When MgPt in P4/mmm is calculated with phonons alone in r2SCAN, at 300 K, the electron MFP at 300 K is 50.1 nm.

We ran phonons alone in PBEsol, at 300 K on MoAl5 in No. 155 and found that its electron MFP at 300 K is 11.2 nm.

When NaScCu2P2 in P-3m1 is calculated with phonons alone in PBEsol, at 300 K, the electron MFP at 300 K is 14.9 nm.

We ran phonons alone in PBEsol, at 300 K on RbK3BH4 in No. 115 and found that its electron MFP at 300 K is 18.8 nm.

We ran phonons alone in PBEsol, at 300 K on Li2AgIn in F-43m and found that its electron MFP at 300 K is 13.0 nm.

We ran phonons alone in PBEsol, at 300 K on LaZn2Ga2 in I4/mmm and found that its electron MFP at 300 K is 9.4 nm.

When ordered Hf0.5Ti1.5As in No. 107 is calculated with phonons alone in PBEsol, at 300 K, the electron MFP at 300 K is 7.9 nm.

We ran phonons alone in PBEsol, at 300 K on Li2ZnGa in No. 216 and found that its electron MFP at 300 K is 15.8 nm.

We ran phonons alone in PBEsol, at 300 K on Ni2Ga2Ge in No. 164 and found that its electron MFP at 300 K is 15.0 nm.

When BaCeNi2P2 in P-3m1 is calculated with phonons alone in PBEsol, at 300 K, the electron MFP at 300 K is 6.5 nm.

When BaPdSb in P-6m2 is calculated with phonons alone in PBEsol, at 300 K, the electron MFP at 300 K is 5.5 nm.

When AcRu2Ge2 in No. 139 is calculated with phonons alone in PBEsol, at 300 K, the electron MFP at 300 K is 11.3 nm.

We ran phonons alone in r2SCAN, at 300 K on CaBe2Ge2-type LaNi2As2 and found that its electron MFP at 300 K is 6.8 nm.

When LuPt2Au in No. 123 is calculated with phonons alone in PBEsol, at 300 K, the electron MFP at 300 K is 98.7 nm.

When NiCu2Zn in No. 123 is calculated with phonons alone in PBEsol, at 300 K, the electron MFP at 300 K is 30.0 nm.

When Zr3CN2 in No. 139 is calculated with phonons alone in PBEsol, at 300 K, the electron MFP at 300 K is 8.6 nm.

When BiThTe in I4/mmm is calculated with phonons alone in PBEsol, at 300 K, the electron MFP at 300 K is 8.4 nm.

When YSnGe in Cmcm is calculated with phonons alone in PBEsol, at 300 K, the electron MFP at 300 K is 9.0 nm.

We ran phonons alone in PBEsol, at 300 K on TiB in Cmcm and found that its electron MFP at 300 K is 7.5 nm.

We ran phonons alone in PBEsol, at 300 K on NbAu2 in No. 191 and found that its electron MFP at 300 K is 11.6 nm.

When YbRu2P2 in I4/mmm is calculated with phonons alone in PBEsol, at 300 K, the electron MFP at 300 K is 13.9 nm.

We ran phonons alone in PBEsol, at 300 K on CsCl-type CaHg in Pm-3m and found that its electron MFP at 300 K is 9.8 nm.

We ran phonons alone in PBEsol, at 300 K on TiMoH4 in No. 166 and found that its electron MFP at 300 K is 4.3 nm.

When TiNbAu in P4/nmm is calculated with phonons alone in PBEsol, at 300 K, the electron MFP at 300 K is 4.0 nm.

We ran phonons alone in r2SCAN, at 300 K on rock-salt YSe in Fm-3m and found that its electron MFP at 300 K is 2.9 nm.

When LiThSb2 in P4/nmm is calculated with phonons alone in PBEsol, at 300 K, the electron MFP at 300 K is 12.6 nm.

We ran phonons alone in PBEsol, at 300 K on BaFe2Al6Si3 in No. 191 and found that its electron MFP at 300 K is 15.4 nm.

We ran phonons alone in PBEsol, at 300 K on InNbS2 in P-6m2 and found that its electron MFP at 300 K is 7.2 nm.

We ran phonons alone in PBEsol, at 300 K on D022 TaNi3 in No. 139 and found that its electron MFP at 300 K is 14.5 nm.

We ran phonons alone in PBEsol, at 300 K on LaAu2 in No. 139 and found that its electron MFP at 300 K is 6.9 nm.

We ran phonons alone in PBEsol, at 300 K on BaAu2H in P-6m2 and found that its electron MFP at 300 K is 15.4 nm.

When RhAuZn2 in No. 123 is calculated with phonons alone in PBEsol, at 300 K, the electron MFP at 300 K is 29.8 nm.